rhombohedral Cd5Hg2S6Te (R3m) was studied in PBE+D3, where its lowest optical-branch frequency at the BZ center (negative for an imaginary mode) equals 15.00 cm-1. Within DFT-r2SCAN, Cd4S3Se (Pm) is found to have a ρ of 4.932 g/cc, a mean NN distance of 2.559 Å, a lattice parameter a of 6.851 Å, a b lattice parameter of 4.210 Å, a lattice parameter c of 7.294 Å and a β (conventional cell) of 90.03 deg. Within WC, rhombohedral ordered Sc0.5In0.5N (R-3m) (biaxial ε_∥ = -2.4%, (0001) plane) is found to have a ΔE vs. the undeformed cell of 19.76 meV per atom and an average in-plane stress (σ_xx + σ_yy)/2 (tensile > 0) of -11.46 GPa. cubic Co3Fe5 (Im-3m) (biaxial ε_∥ = +1.5%, (111) plane) was studied in EAM (force field), where its ΔE vs. the undeformed cell equals 6.137 meV per atom and its average in-plane stress (σ_xx + σ_yy)/2 (tensile > 0) equals 5.586 GPa. CoPt2Cu (P2/m) was studied in DFT-PBEsol, where its volume equals 13.3 Å3/atom. monoclinic Ga2Sb2Se3Te3 (C2/m) was studied in DFT-PBEsol, where its volume equals 26.8 Å3/atom. orthorhombic As4SbTaZn2 (Pmm2) was studied in DFT-r2SCAN, where its volume equals 25.3 Å3/atom. CsAuTe (Pmma) was studied in HSE06@PBE, where its calculated energy band gap equals 1.70 eV. Within PBE+D4, rhombohedral BiS3 (R3m) is found to have a calculated energy band gap of 0.00 eV. O2V(B) (+3.6% [010]/[001] shear strain) was studied in PET-OMat-S (machine-learned potential), where its ΔE vs. the undeformed cell equals 1.996 meV per atom and its τ_shear equals 1.711 GPa. Within DFT-r2SCAN, trigonal AlIn2N2Sb (P3m1) is found to have a ρ of 5.877 g/cc, a mean NN distance of 2.174 Å, a lattice parameter a of 3.276 Å, a lattice parameter c of 12.36 Å and an avg. NN distance at the N site (4 neighbors) of 2.070 Å. Within PBE+D3(BJ), Ga5Al3S8 (P3m1) (on the lattice of Ga5Al3Se8) is found to have a mean NN distance of 2.390 Å and an avg. NN distance at the S site (3 neighbors) of 2.390 Å.